When the reaction [C3H3N2]* + HfCl4 → Cl* + [C3H3N2]HfCl3* at a full inhibitor layer of imidazole (bound by imidazole → C3H3N2* + ½ H2; 4.4 per nm²) on bare (0001) face of ruthenium (A = 1.57 nm² per cell) is calculated with optB88-vdW//r²SCAN+rVV10 (remark: not checked against measurements; from a constrained structure, not a true saddle; the top may be a constrained point on the way into the layer), the transition-state energy referenced to the reactants at infinite separation is -0.65 eV.
We ran r²SCAN+rVV10 on the reaction Ru(tmm)(CO)3 → Ru(tmm)(CO)2* + CO (Ru(tmm)(CO)3 = tricarbonyl(trimethylenemethane)ruthenium) at a full inhibitor layer of butanethiol (bound by BuSH + OH* → C4H9S* + H2O; 4.1 per nm²), less one molecule per cell, on a-MoO3 with 4.1 OH/nm² (Mo native oxide model) (A = 1.46 nm² per cell) (remark: not checked against measurements; from a constrained structure, not a true saddle; one patch of a glass that a learned potential made) and found that its transition-state energy referenced to the reactants at infinite separation is 1.38 eV, its barrier height measured from the adsorbed state is 2.15 eV and its transition-state energy difference between the inhibited and uninhibited surfaces (inhibited − uninhibited, each at its best site) is 0.58 eV.
We ran optB88-vdW//r²SCAN+rVV10 on the reaction O-[C3H9Si]* + Ni(dmap)2 → O-Ni(dmap)* + [C3H9Si]dmap (Ni(dmap)2 = bis(1-dimethylamino-2-propoxo)nickel) at a full inhibitor layer of (dimethylamino)trimethylsilane (bound by SiMe3(NMe2) + H* → SiC3H9* + C2H7N; 2.8 per nm²), less one molecule per cell, on a-SiO2 (4.1 OH/nm²) (A = 1.45 nm² per cell) (remark: not checked against measurements; one patch of a glass that a learned potential made; the slab has a lower form) and found that its transition-state energy referenced to the reactants at infinite separation is 1.68 eV, its barrier height measured from the adsorbed state is 2.89 eV and its E(separated products) − E(separated reactants) is 1.62 eV.
When the reaction [C6H6N]* + SiH3(NSi2H6) → NSi2H6* + [C6H6N]SiH3* at a full inhibitor layer of aniline (bound by aniline → C6H6N* + ½ H2; 4.5 per nm²), less one molecule per cell, on bare TiN(100) (1.78 nm² cell) is calculated with r²SCAN+rVV10 (remark: not checked against measurements; an unconfirmed saddle), the transition-state energy referenced to the reactants at infinite separation is 0.43 eV and the barrier height measured from the adsorbed state is 1.64 eV.
We ran rev-vdW-DF2//r²SCAN+rVV10 on the reaction Mo(NtBu)2(NMe2)2 → C12H29MoN4* + H* (by C-H scission; Mo(NtBu)2(NMe2)2 = bis(tert-butylimido)bis(dimethylamido)molybdenum) on non-crystalline RuO2 skin on Ru(0001) carrying 3.8 OH groups per nm² (native oxide of ruthenium, modelled) (A = 1.57 nm² per cell) (remark: r2SCAN+rVV10 missed its lab check on barriers; its electronic state is in doubt; one patch of a glass that a learned potential made) and found that its transition-state energy referenced to the reactants at infinite separation is -1.64 eV.
We ran rev-vdW-DF2//r²SCAN+rVV10 on the reaction HfCl4 → HfCl3* + Cl* at a full inhibitor layer of 1-octanethiol (bound by OctSH → C8H17S* + ½ H2; 6.1 per nm²) on bare W(110) (1.48 nm² cell) (remark: not checked against measurements; a higher saddle may lie on the way; an unconfirmed saddle) and found that its transition-state energy referenced to the reactants at infinite separation is 3.09 eV, its barrier height measured from the adsorbed state is 3.35 eV and its transition-state energy difference between the inhibited and uninhibited surfaces (inhibited − uninhibited, each at its best site) is 5.71 eV.
We ran HSE06-D3(BJ)//r²SCAN+rVV10 on the reaction O-H* + MoO2(acac)2 → O-MoO2(acac)* + Hacac (MoO2(acac)2 = bis(acetylacetonato)dioxomolybdenum) at a full inhibitor layer of (dimethylamino)trimethylsilane (bound by SiMe3(NMe2) + H* → SiC3H9* + C2H7N; 2.7 per nm²), less one molecule per cell, on a-Al2O3 (7.2 OH/nm²) (A = 1.11 nm² per cell) (remark: not checked against measurements; one patch of a glass that a learned potential made; the slab has a lower form) and found that its transition-state energy referenced to the reactants at infinite separation is -0.67 eV, its ΔE_rxn (separated reactants → adsorbed products) is -1.85 eV and its E(separated products) − E(separated reactants) is -1.03 eV.
We ran r²SCAN+rVV10 on the reaction HfCl4 → HfCl3* + Cl* at a full inhibitor layer of butyl(dimethylamino)dimethylsilane (bound by SiMe2(nBu)(NMe2) + H* → SiC6H15* + C2H7N; 2.5 per nm²), less one molecule per cell, on a-HfO2 (6.7 OH/nm²) (A = 1.19 nm² per cell) (remark: not checked against measurements; an unconfirmed saddle; one patch of a glass that a learned potential made) and found that its transition-state energy referenced to the reactants at infinite separation is -0.25 eV, its barrier height measured from the adsorbed state is 1.40 eV and its transition-state energy difference between the inhibited and uninhibited surfaces (inhibited − uninhibited, each at its best site) is 2.02 eV.